| Formula | Symmetry | Case | Functional | Remark | Result |
|---|---|---|---|---|---|
| Sc2Pd9Bi | P4/mmm | - | r2SCAN | - | plasma frequency ω_p 2.78 eV; RMS Fermi velocity 5.15 ×10⁵ m/s; figure of merit ρ_0λ 36.0 ×10⁻¹⁶ Ω m²; minimum unscreened plasma frequency 2.11 eV; largest intraband plasma frequency 3.05 eV; figure of merit ρλ along the optimal transport axis 31.2 ×10⁻¹⁶ Ω m² |
| Sr3Si2As4 | C2/c | - | r2SCAN+rVV10 | - | shear modulus G 33.0 GPa; Young's modulus (Y) 80.6 GPa; lateral contraction ratio ν 0.22; ρ_calc 4.27 g/cm3; B 48.3 GPa; universal anisotropic index 0.59 |
| RaLuF5 | C2/c | - | r2SCAN | - | d_NN(Lu–F) 2.19 Å; d_NN(Ra–F) 2.73 Å |
| ZrNiAl-type YPdAl | - | - | r2SCAN | - | imaginary part of the dielectric constant due to interband transitions at 0.5 eV 60; imaginary part of the dielectric constant due to interband transitions at 0.75 eV 53; imaginary part of the dielectric constant due to interband transitions at 1 eV 33; imaginary part of the dielectric constant due to interband transitions at 1.25 eV 22; imaginary part of the dielectric constant due to interband transitions at 1.5 eV 15; imaginary part of the dielectric constant due to interband transitions at 2 eV 14 |
| C17H13NO3 | P-1 | - | r2SCAN+rVV10 | - | volume 9 A^3/atom |
| SrY2Ir9 | R-3m | - | r2SCAN | - | real part of the dielectric function at 633 nm -10; ε″(633 nm) 33 |
| NaHSe2 | P1 | - | r2SCAN | - | ΔH_f -0.5 eV per atom |
| Ba2YAmO6 | Fm-3m | - | r2SCAN | - | energy separation to the next valence band of the same spin 0.08 eV |
| C16H8Cl2N6NiO4 | P-1 | - | r2SCAN+rVV10 | - | elastic constant C44 15.0 GPa; elastic constant C55 10.9 GPa; elastic constant C66 10.2 GPa; elastic constant C14 3.3 GPa; elastic constant C15 -2.0 GPa; elastic constant C16 -1.7 GPa |
| Sr4Pd2Ag5 | P2/m | - | r2SCAN | metallic, and in good metals electrons carry most of the heat | B/G 2.63; longitudinal wave speed c_L 3.20 km s⁻¹; shear sound velocity 1.61 km s⁻¹; average acoustic velocity 1.80 km s⁻¹; Debye temperature T_D 181 K; minimum lattice thermal conductivity 0.41 W/m·K |
| Mg3Ni20B6 | Fm-3m | - | r2SCAN | - | principal component of the electric field gradient at the boron site 0.10 ×10²¹ V/m²; EFG asymmetry parameter η at the B site 0.00; magnitude of the B quadrupole coupling constant 0.103 MHz; highest pure quadrupole resonance frequency of boron 0.051 MHz |
| Sr2ZrTaO6 | C2/m | - | r2SCAN | - | d_NN(Ta–O) 2.01 Å; d_NN(Zr–O) 2.10 Å; d_NN(Sr–O) 2.57 Å |
| La3Pt2Cu4 | C2/m | - | r2SCAN | - | density of states at the Fermi level 0.69 per eV per atom |
| HfTa2B4 | Immm | - | r2SCAN | metallic, and in good metals electrons carry most of the heat | B/G 1.20; longitudinal wave speed c_L 6.79 km s⁻¹; shear sound velocity 4.26 km s⁻¹; average acoustic velocity 4.69 km s⁻¹; Debye temperature T_D 636 K; minimum lattice thermal conductivity 1.8 W/m·K |
| NaGaP | C2/m | - | r2SCAN | - | m_e* 0.23 m_e |
| Ca2LaPd4Ga2 | C2/m | - | r2SCAN | - | average Bader charge of Ca 1.36 e; average Bader charge of La 1.54 e; average Bader charge of Pd -1.06 e; average Bader charge of Ga -0.02 e |
| Ba2MgSn6 | P-3m1 | - | r2SCAN | - | plasma frequency ω_p 4.45 eV; RMS Fermi velocity 7.64 ×10⁵ m/s; figure of merit ρ_0λ 20.8 ×10⁻¹⁶ Ω m²; minimum unscreened plasma frequency 2.55 eV; largest intraband plasma frequency 5.14 eV; figure of merit ρλ along the optimal transport axis 15.8 ×10⁻¹⁶ Ω m² |
| Zr3SiO | Cmcm | - | r2SCAN | - | bulk resistivity times mean free path along the axis where the product is largest 54.2 ×10⁻¹⁶ Ω m² |
| SiAsSe | Pnna | - | r2SCAN+rVV10 | - | elastic constant C44 9.0 GPa; elastic constant C55 12.2 GPa; elastic constant C66 58.1 GPa |
| Y8CoGa2 | C2/m | - | r2SCAN | - | ΔH_f -0.3 eV per atom |
| La2InAl2 | P4/mbm | - | r2SCAN | - | lightness (L*) 82; color coordinate a* 2; color parameter b* 2; metric chroma C*_ab 3 |
| C13H9N5O2 | P-1 | - | r2SCAN+rVV10 | - | E_above_hull 373 meV per atom; E_coh per atom 5.17 eV per atom; ρ_calc 1.61 g/cm3 |
| Mg5SnCl12 | C2/m | - | r2SCAN+rVV10 | - | ΔH_f -2.0 eV per atom |
| LaInOSe2 | Aem2 | - | r2SCAN | - | energy separation between the two highest valence bands 0.00 eV |
| CuCrO3 | P-1 | - | r2SCAN+U | - | d_NN(Cr–O) 1.77 Å; d_NN(Cu–O) 1.93 Å |
| Ho3YIn4Te8 | R-3m | - | r2SCAN+rVV10 | 4f levels left out | theoretical band gap with SOC 0.00 eV |
| ordered AgIn0.5Al0.5Te2 | I-4 | - | r2SCAN+rVV10 | - | pressure derivative of the band gap 68.3 meV/GPa; theoretical dE_g/d ln V -3.22 eV; theoretical dE_g^dir/d ln V -3.22 eV; B 47.1 GPa |
| Hf3NbC4 | Cmmm | - | r2SCAN | metallic, and in good metals electrons carry most of the heat | electronic thermal conductivity κ_e at room temperature estimated using the Wiedemann-Franz law 44 W/m·K; B/G 1.27; longitudinal wave speed c_L 6.84 km s⁻¹; shear sound velocity 4.24 km s⁻¹; average acoustic velocity 4.68 km s⁻¹; Debye temperature T_D 606 K; minimum lattice thermal conductivity 1.6 W/m·K |
| Pd5Te | C2/m | - | r2SCAN | - | elastic constant C46 21.0 GPa |
| Ca4CuAuN2 | Amm2 | - | r2SCAN | - | mean Ca Bader volume 13.9 Å³; mean Cu Bader volume 26.0 Å³; mean Au Bader volume 32.5 Å³; mean N Bader volume 20.5 Å³ |
| YScIr | P-62m | 193Ir Mössbauer spectrum | r2SCAN | - | average isomer shift relative to Ir metal 2.34 mm/s |
| Ba5As2O2 | Ima2 | - | r2SCAN+rVV10 shifted to the HSE06 gap | - | RI (long-wavelength limit) 2.55; high-frequency dielectric constant 6.50; index of refraction at 589 nm 3.22; long-wavelength birefringence 0.047; double refraction for 589 nm light 0.482; absorption threshold for vertical transitions at α = 1 μm⁻¹ 1.84 eV |